Simulation summary

Task: estimate the DFT (r2SCAN) result for Ac2SF4 (R-3m).
Answer: shortest Ac–F distance 2.49 angstrom and shortest Ac–S distance 3.22 angstrom

Task: estimate the r2SCAN+rVV10 result for YLaO2I2 (P4mm).
Answer: shortest Y–O distance 2.27 angstrom, shortest La–O distance 2.37 angstrom, shortest Y–I distance 3.41 angstrom and shortest La–I distance 3.43 angstrom

Q: What does DFT (r2SCAN) give for Rb2Mg2TeO6 (C2/m)?
A: The shortest Te–O distance is 1.95 angstrom, the shortest Mg–O distance is 2.11 angstrom and the shortest Rb–O distance is 2.80 angstrom.

Task: estimate the DFT (r2SCAN) result for Y4CTeSe2 (P2/m).
Answer: shortest Y–C distance 2.51 angstrom, shortest Y–Se distance 2.80 angstrom and shortest Y–Te distance 2.98 angstrom

Q: What does r2SCAN+U give for Na2FeSnF6 (P1)?
A: The shortest Fe–F distance is 2.03 angstrom, the shortest Na–F distance is 2.19 angstrom and the shortest Sn–F distance is 2.31 angstrom.

Task: estimate the DFT (r2SCAN) result for TiCoRuZn (P4mm).
Answer: shortest Co–Zn distance 2.52 angstrom and shortest Ti–Ru distance 2.58 angstrom

Task: estimate the DFT (r2SCAN) result for CdAg3F6 (P21/c).
Answer: shortest Ag–F distance 2.12 angstrom and shortest Cd–F distance 2.18 angstrom

Task: estimate the DFT (r2SCAN) result for NaCa2TcN4 (Pmn21).
Answer: shortest Tc–N distance 1.77 angstrom, shortest Ca–N distance 2.26 angstrom and shortest Na–N distance 2.29 angstrom

Task: estimate the DFT (r2SCAN) result for Al9NiCa (P63/mmc).
Answer: shortest Ni–Al distance 2.46 angstrom and shortest Ca–Al distance 3.29 angstrom

Task: estimate the r2SCAN+U result for FeV2P3O12 (P-1).
Answer: shortest P–O distance 1.50 angstrom, shortest V–O distance 1.84 angstrom and shortest Fe–O distance 2.12 angstrom

Q: What does DFT (r2SCAN) give for La4InGe2 (I-42d)?
A: The shortest La–Ge distance is 3.10 angstrom and the shortest La–In distance is 3.22 angstrom.

Q: What does DFT (r2SCAN) give for Ni9Mn2Hf (P4/mmm)?
A: The shortest Mn–Ni distance is 2.50 angstrom, the nearest-neighbour spacing d(Ni–Ni) is 2.50 angstrom and the shortest Hf–Ni distance is 2.55 angstrom.

Q: What does DFT (r2SCAN) give for Zn4Ni15Sc (P4/mmm)?
A: The nearest-neighbour spacing d(Ni–Ni) is 2.48 angstrom, the shortest Ni–Zn distance is 2.48 angstrom and the shortest Sc–Ni distance is 2.53 angstrom.

Q: What does DFT (r2SCAN) give for GaBiTeO6 (P-31c)?
A: The shortest Te–O distance is 1.93 angstrom, the shortest Ga–O distance is 1.98 angstrom and the shortest Bi–O distance is 2.39 angstrom.

Task: estimate the DFT (r2SCAN) result for Cr16SiC4 (C2/m).
Answer: shortest Cr–C distance 2.02 angstrom and shortest Cr–Si distance 2.47 angstrom

Q: What does r2SCAN+U give for olivine FeMgSiO4?
A: The shortest Si–O distance is 1.63 angstrom, the shortest Mg–O distance is 2.05 angstrom and the shortest Fe–O distance is 2.13 angstrom.

Q: What does DFT (r2SCAN) give for Pt4Sr3Ge4 (Immm)?
A: The nearest-neighbour spacing d(Ge–Ge) is 2.47 angstrom, the shortest Pt–Ge distance is 2.49 angstrom, the shortest Sr–Ge distance is 3.27 angstrom and the shortest Sr–Pt distance is 3.32 angstrom.

Task: estimate the DFT (r2SCAN) result for HfPdPtCu (I-4m2).
Answer: shortest Hf–Pd distance 2.78 angstrom, shortest Hf–Pt distance 2.78 angstrom and shortest Pd–Cu distance 2.78 angstrom

Q: What does DFT (r2SCAN) give for SnRu5Zr2Si2 (P4/mbm)?
A: The shortest Ru–Si distance is 2.34 angstrom, the shortest Ru–Sn distance is 2.73 angstrom and the shortest Zr–Si distance is 2.79 angstrom.

Task: estimate the DFT (r2SCAN) result for AmNa8Si6O18 (R-3m).
Answer: shortest Si–O distance 1.58 angstrom, shortest Am–O distance 2.21 angstrom and shortest Na–O distance 2.31 angstrom

Task: estimate the DFT (r2SCAN) result for SmAuSn (P63mc).
Answer: shortest Au–Sn distance 2.82 angstrom and shortest Sm–Au distance 3.03 angstrom

Task: estimate the r2SCAN+U result for WPO5 (P212121).
Answer: shortest P–O distance 1.50 angstrom and shortest W–O distance 1.81 angstrom

Q: What does r2SCAN+rVV10 give for C9H10HoN3O9 (P-1)?
A: The shortest O–H distance is 0.97 angstrom, the shortest N–H distance is 1.03 angstrom, the shortest C–H distance is 1.08 angstrom, the shortest C–O distance is 1.24 angstrom, the nearest-neighbour spacing d(N–N) is 1.30 angstrom and the shortest C–N distance is 1.35 angstrom.

Q: What does DFT (r2SCAN) give for Cu6MgSc5 (Immm)?
A: The shortest Sc–Cu distance is 2.74 angstrom and the shortest Mg–Cu distance is 2.84 angstrom.